Calculated properties

Al2O3 on Al0.25Ga0.75N(0001), O atom (bonded to 3 Al at 1.78 to 1.90 Å; 2.3 Å from the defect's centre; 3.3 Å into the amorphous Al2O3 from the interface at the N face (000-1) of Al0.25Ga0.75N) at an O vacancy (charge 0; 1.7 Å into the amorphous Al2O3 from the interface at the N face (000-1) of Al0.25Ga0.75N) in a stack by HSE06 (remark: one small model of the interface; the glass has partly ordered; atoms move off their sites; a bond of the stack has broken) => intrinsic-atomic-orbital (IAO) charge of O (ground state) -0.90 e